Crystal; Space group; Case; Theory; Remark; Result
CrTiAs2; P-3m1; -; DFT-LDA; -; "mean density of states in a window of roughly ±0.4 eV centred on E_F 0.694 states/eV per atom; largest atomic spin magnetic moment 2.363 Bohr magnetons"
NbReMo₂Se₈ (niobium rhenium molybdenum selenide); Pmm2; -; rVV10; -; mean density of states in a window of roughly ±0.4 eV centred on E_F 0.471 states/eV per atom
HfNbTa2Ge2; Cmcm; at 5 GPa; optB88-vdW; -; mean density of states in a window of roughly ±0.4 eV centred on E_F 0.475 states/eV per atom
Zr-Sc compound ZrSc; Pmma; (1,1) superlattice; r2SCAN meta-GGA; -; "mean density of states in a window of roughly ±0.4 eV centred on E_F 1.270 states/eV per atom; direction-averaged Drude plasma frequency 3.166 eV; directionally averaged resistivity–mean free path product 14.86 10⁻¹⁶ Ω m²"
Nb-Fe-Ru compound Nb₉Fe₂Ru; C2/m; biaxially strained by +2% in the (001) plane, cell otherwise fixed; r2SCAN meta-GGA; -; "mean density of states in a window of roughly ±0.4 eV centred on E_F 0.721 states/eV per atom; strain energy 17.63 meV atom⁻¹; ⟨σ_∥⟩ (tension positive) 8.272 GPa"
Hf-Co-Mg-Ag compound Hf₈Co₂MgAg; I4/mmm; -; optPBE-vdW; -; "mean density of states in a window of roughly ±0.4 eV centred on E_F 0.712 states/eV per atom; spin polarization around the Fermi energy -5.20 %; largest atomic spin magnetic moment 0.631 Bohr magnetons; ΔE_mix vs. P4/mmm Hf₄CoAg and P4/mmm Hf₄CoMg 2.149 meV atom⁻¹"
Mn₂InB₂ (manganese indium boride); Cmmm; -; r2SCAN meta-GGA; -; "mean density of states in a window of roughly ±0.4 eV centred on E_F 0.550 states/eV per atom; maximum zone-centre vibrational frequency of the computational cell 926.9 cm-1"
InGa2NPAs; P1; -; r2SCAN meta-GGA; -; "mean density of states in a window of roughly ±0.4 eV centred on E_F 0.036 states/eV per atom; maximum zone-centre vibrational frequency of the computational cell 562.8 cm-1; ΔE_mix vs. Cm Ga₃NPAs and Cm In₃NPAs 46.64 meV atom⁻¹"
Ni-Cu-In compound NiCu₄In; P6/mmm; -; HSE06 hybrid DFT; -; mean density of states in a window of roughly ±0.4 eV centred on E_F 0.303 states/eV per atom
ScCu₂Si₂ (scandium copper silicide); Fmmm; -; HSE06 hybrid DFT; -; "mean density of states in a window of roughly ±0.4 eV centred on E_F 0.185 states/eV per atom; maximum zone-centre vibrational frequency of the computational cell 513.9 cm-1"
Ba₃GaO (barium gallium oxide); Pm3̄m; -; vdW-DF3-opt1; -; mean density of states in a window of roughly ±0.4 eV centred on E_F 0.811 states/eV per atom
L10 IrMn; P4/mmm; shear strain of +1.8% between the [110] and [001] directions; DFT (PBEsol); -; "mean density of states in a window of roughly ±0.4 eV centred on E_F 0.976 states/eV per atom; maximum zone-centre vibrational frequency of the computational cell 292.5 cm-1; largest atomic spin magnetic moment 2.005 Bohr magnetons; strain energy 3.064 meV atom⁻¹; shear stress 4.306 GPa"
Ti₂Si (titanium silicide); I4/mcm; -; vdW-DF3-opt1; -; mean density of states in a window of roughly ±0.4 eV centred on E_F 0.669 states/eV per atom
ordered Al₀.₂₅In₀.₅Ga₀.₂₅P₀.₂₅Sb₀.₇₅; Pm; -; SCAN+rVV10; -; "mean density of states in a window of roughly ±0.4 eV centred on E_F 0.093 states/eV per atom; ΔE_mix vs. Amm2 In₃GaPSb₃ and Amm2 Al₃GaPSb₃ 13.51 meV atom⁻¹"
GdFe₂Si₂ (gadolinium iron silicide); I4/mmm; -; PBEsol+U; -; "mean density of states in a window of roughly ±0.4 eV centred on E_F 0.934 states/eV per atom; largest atomic spin magnetic moment 6.898 Bohr magnetons"
Ag3Tl3TeSe5; Cm; -; r2SCAN+SOC; -; mean density of states in a window of roughly ±0.4 eV centred on E_F 0.513 states/eV per atom
Sc-Rh-Ni-In compound ScRhNiIn; Imm2; -; r2SCAN+rVV10; -; mean density of states in a window of roughly ±0.4 eV centred on E_F 0.610 states/eV per atom
W₃PN₂; R32; -; DFT (PBEsol); -; "mean density of states in a window of roughly ±0.4 eV centred on E_F 0.553 states/eV per atom; polycrystalline shear modulus in the Voigt-Reuss-Hill approximation 52.94 GPa; Hill-averaged Young's modulus 149.2 GPa; maximum zone-centre vibrational frequency of the computational cell 517.2 cm-1; VRH Poisson's ratio 0.409; polycrystalline longitudinal sound velocity 4.889 km s⁻¹"
B₃N₂Sb; P4̄m2; -; DFT-LDA; -; mean density of states in a window of roughly ±0.4 eV centred on E_F 0.184 states/eV per atom
Ni2PtAg3Bi6; R-3; -1% biaxial strain in the (0001) plane; DFT (PBEsol); -; "mean density of states in a window of roughly ±0.4 eV centred on E_F 0.395 states/eV per atom; strain energy 1.718 meV atom⁻¹; ⟨σ_∥⟩ (tension positive) -1.282 GPa"
Fe-Pt-Ni compound FePt₂Ni₂; C2/m; -; OFR2; -; "mean density of states in a window of roughly ±0.4 eV centred on E_F 1.174 states/eV per atom; spin polarization around the Fermi energy -45.27 %; largest atomic spin magnetic moment 2.864 Bohr magnetons"
L10 MnNi; P4/mmm; -; r2SCAN+rVV10; -; "mean density of states in a window of roughly ±0.4 eV centred on E_F 0.668 states/eV per atom; largest atomic spin magnetic moment 3.711 Bohr magnetons"
InNiSe₂ (indium nickel selenide); P6̄m2; -; HSE06 hybrid DFT; doubtful; mean density of states in a window of roughly ±0.4 eV centred on E_F 0.510 states/eV per atom
SrCdCu₄O₆ (strontium cadmium copper oxide); Pmm2; -; r2SCAN meta-GGA; -; "mean density of states in a window of roughly ±0.4 eV centred on E_F 0.291 states/eV per atom; polycrystalline shear modulus in the Voigt-Reuss-Hill approximation 34.40 GPa; Hill-averaged Young's modulus 91.19 GPa; maximum zone-centre vibrational frequency of the computational cell 607.5 cm-1; VRH Poisson's ratio 0.326; polycrystalline longitudinal sound velocity 4.679 km s⁻¹"